Calculated properties

formula, system, functional, remark, result
amorphous indium zinc oxide with an atomic In:Zn ratio of 1:3, "Zn atom (bonded to 4 O at 1.97 to 2.03 Å), defect-free, quenched sample 1", r²SCAN, "such values missed their lab check; a learned potential made the glass; the sign means little, as η is near 1", zinc-67 quadrupolar coupling C_Q 15.2 MHz; quadrupole asymmetry parameter η 0.92
amorphous gallium zinc oxide with an atomic Ga:Zn ratio of 1:1, "Zn atom (bonded to 4 O; 3.40 Å from the defect) at interstitial H (charge -1; as a hydroxyl; nearest metals Ga at 2.4 Å, Zn at 2.4 Å, Ga at 2.7 Å, Ga at 2.8 Å and Ga at 2.8 Å)", r²SCAN, "such values missed their lab check; a learned potential made the glass; metals trap two of the electrons, and in HSE06 such forms are almost never as stable as charge +1; includes a lasting rearrangement of the glass", zinc-67 quadrupolar coupling C_Q 14.8 MHz; quadrupole asymmetry parameter η 0.66
amorphous oxide with a metal composition of In:Ga:Zn = 1:1:2, "Zn atom (bonded to 4 O; to 5 O without the defect; 2.58 Å from the defect) at an O vacancy holding two H (charge +2; as one H on metal and a hydroxyl; the missing O was bonded to 1 In and 3 Zn; nearest metals Zn at 2.0 Å, Zn at 2.0 Å, In at 2.1 Å, Zn at 2.4 Å and Zn at 3.6 Å)", HSE06 on r²SCAN geometries, such values missed their lab check; a learned potential made the glass, zinc-67 quadrupolar coupling C_Q -27.1 MHz
low-density amorphous InGaZnO4 (4.75 g/cm³), "Zn atom (bonded to 3 O; 2.39 Å from the defect) at interstitial H (charge +1; as a hydroxyl; nearest metals Ga at 2.2 Å, Zn at 2.3 Å, Zn at 2.4 Å, In at 3.1 Å and Ga at 3.1 Å)", r²SCAN, such values missed their lab check; a learned potential made the glass; includes a lasting rearrangement of the glass, zinc-67 quadrupolar coupling C_Q 40.1 MHz; quadrupole asymmetry parameter η 0.79
amorphous oxide with a metal composition of In:Ga:Zn = 3:1:2, "Zn atom (bonded to 4 O; 2.56 Å from the defect) at interstitial H (charge -1; as H on metal; nearest metals Zn at 1.8 Å, In at 1.8 Å, Ga at 2.3 Å, Zn at 2.6 Å and In at 3.5 Å)", LAK on r²SCAN geometries, such values missed their lab check; a learned potential made the glass; usually not the lowest form at this charge, zinc-67 quadrupolar coupling C_Q 21.7 MHz
amorphous oxide with a metal composition of In:Ga:Zn = 1:1:4, "Zn atom (bonded to 4 O; 3.87 Å from the defect) at interstitial H (charge -1; as a hydroxyl; nearest metals Zn at 2.2 Å, Zn at 2.7 Å, In at 2.7 Å, Zn at 2.7 Å and Zn at 2.8 Å)", r²SCAN, "such values missed their lab check; a learned potential made the glass; it may ionize in a larger cell; metals trap two of the electrons, and in HSE06 such forms are almost never as stable as charge +1", zinc-67 quadrupolar coupling C_Q 21.5 MHz; quadrupole asymmetry parameter η 0.80
amorphous Ga-Zn oxide (Ga:Zn = 1:2), "Zn atom (bonded to 4 O; to 5 O without the defect; 2.03 Å from the defect) at an O vacancy (charge 0; the missing O was bonded to 2 Ga and 1 Zn; nearest metals Ga at 1.5 Å, Ga at 1.6 Å, Zn at 2.0 Å, Zn at 2.7 Å and Zn at 3.6 Å)", HSE06 on r²SCAN geometries, such values missed their lab check; a learned potential made the glass, zinc-67 quadrupolar coupling C_Q 38.4 MHz
amorphous In-Ga-Zn oxide (In:Ga:Zn = 3:1:1), "Zn atom (bonded to 5 O; 3.69 Å from the defect) at an O vacancy holding one H (charge +1; as H on metal; the missing O was bonded to 2 In and 1 Zn; nearest metals In at 1.8 Å, Zn at 1.9 Å, In at 2.1 Å, In at 3.3 Å and Zn at 3.4 Å)", LAK on r²SCAN geometries, "such values missed their lab check; a learned potential made the glass; includes a lasting rearrangement of the glass; the sign means little, as η is near 1", zinc-67 quadrupolar coupling C_Q -13.4 MHz
amorphous oxide with a metal composition of In:Ga:Zn = 1:3:2, "Zn atom (bonded to 4 O at 1.95 to 2.15 Å), defect-free, quenched sample 7", HSE06 on r²SCAN geometries, such values missed their lab check; a learned potential made the glass, zinc-67 quadrupolar coupling C_Q 22.0 MHz
amorphous oxide with a metal composition of In:Ga:Zn = 1:2:1, "Zn atom (bonded to 4 O; to 5 O without the defect; 3.99 Å from the defect) at an O vacancy (charge +2; the missing O was bonded to 1 In and 2 Ga; nearest metals Ga at 2.1 Å, In at 2.4 Å, Ga at 2.5 Å, Ga at 3.2 Å and Ga at 3.4 Å)", LAK on r²SCAN geometries, "such values missed their lab check; a learned potential made the glass; the sign means little, as η is near 1", zinc-67 quadrupolar coupling C_Q -18.7 MHz
amorphous gallium zinc oxide with an atomic Ga:Zn ratio of 2:1, "Zn atom (bonded to 4 O; 4.00 Å from the defect) (the lower in coupling of 2 such) at an O vacancy (charge 0; the missing O was bonded to 3 Ga; nearest metals Ga at 1.4 Å, Ga at 1.6 Å, Ga at 2.3 Å, Ga at 3.4 Å and Zn at 3.4 Å)", LAK on r²SCAN geometries, such values missed their lab check; a learned potential made the glass, zinc-67 quadrupolar coupling C_Q -28.7 MHz
amorphous In-Zn oxide (In:Zn = 1:1), "Zn atom (bonded to 4 O at 1.92 to 2.03 Å) (the lower in coupling of 2 such), defect-free, quenched sample 3", r²SCAN, such values missed their lab check; a learned potential made the glass, zinc-67 quadrupolar coupling C_Q -12.5 MHz; quadrupole asymmetry parameter η 0.79
amorphous oxide with a metal composition of In:Ga:Zn = 5:1:6, "Zn atom (bonded to 4 O; 3.56 Å from the defect) at an O vacancy holding two H (charge 0; as two H on metals; the missing O was bonded to 2 In and 1 Ga; nearest metals Ga at 1.8 Å, In at 2.1 Å, Zn at 3.0 Å, In at 3.2 Å and Zn at 3.4 Å)", LAK on r²SCAN geometries, such values missed their lab check; a learned potential made the glass; includes a lasting rearrangement of the glass, zinc-67 quadrupolar coupling C_Q 18.0 MHz
amorphous oxide with a metal composition of In:Ga:Zn = 5:1:3, "Zn atom (bonded to 5 O; 3.55 Å from the defect) at an O vacancy (charge 0; the missing O was bonded to 2 In, 1 Ga and 1 Zn; nearest metals Ga at 1.7 Å, Zn at 1.7 Å, In at 2.5 Å, In at 3.0 Å and Ga at 3.5 Å)", r²SCAN, such values missed their lab check; a learned potential made the glass, zinc-67 quadrupolar coupling C_Q -11.9 MHz; quadrupole asymmetry parameter η 0.60
amorphous oxide with a metal composition of In:Ga:Zn = 4:2:3, "Zn atom (bonded to 3 O; to 4 O without the defect; 3.98 Å from the defect) at interstitial H (charge -1; as H on metal; nearest metals Ga at 1.8 Å, In at 1.8 Å, Zn at 2.5 Å, In at 2.8 Å and Ga at 2.8 Å)", HSE06 on r²SCAN geometries, such values missed their lab check; a learned potential made the glass; usually not the lowest form at this charge, zinc-67 quadrupolar coupling C_Q 46.3 MHz
amorphous gallium zinc oxide with an atomic Ga:Zn ratio of 1:5, "Zn atom (bonded to 4 O; 3.80 Å from the defect) at interstitial H (charge -1; as a hydroxyl; nearest metals Zn at 2.4 Å, Zn at 2.4 Å, Zn at 2.4 Å, Ga at 2.9 Å and Zn at 2.9 Å)", LAK on r²SCAN geometries, "such values missed their lab check; a learned potential made the glass; metals trap two of the electrons, and in HSE06 such forms are almost never as stable as charge +1", zinc-67 quadrupolar coupling C_Q 19.6 MHz
amorphous oxide with a metal composition of In:Ga:Zn = 1:3:6, "Zn atom (bonded to 5 O at 1.98 to 2.47 Å), defect-free, quenched sample 4", r²SCAN, such values missed their lab check; a learned potential made the glass, zinc-67 quadrupolar coupling C_Q -13.5 MHz; quadrupole asymmetry parameter η 0.31
amorphous oxide with a metal composition of In:Ga:Zn = 2:1:1, "Zn atom (bonded to 4 O; 2.53 Å from the defect) at interstitial H (charge -1; as H on metal; nearest metals Ga at 1.8 Å, In at 2.0 Å, Zn at 2.5 Å, In at 3.1 Å and Ga at 3.2 Å)", LAK on r²SCAN geometries, such values missed their lab check; a learned potential made the glass; usually not the lowest form at this charge, zinc-67 quadrupolar coupling C_Q 34.6 MHz
amorphous oxide with a metal composition of In:Ga:Zn = 2:1:3, "Zn atom (bonded to 4 O; 2.46 Å from the defect) at interstitial H (charge +1; as a hydroxyl; nearest metals Zn at 2.5 Å, Zn at 2.5 Å, In at 2.7 Å, Zn at 2.7 Å and In at 3.0 Å)", r²SCAN, such values missed their lab check; a learned potential made the glass, zinc-67 quadrupolar coupling C_Q 15.1 MHz; quadrupole asymmetry parameter η 0.60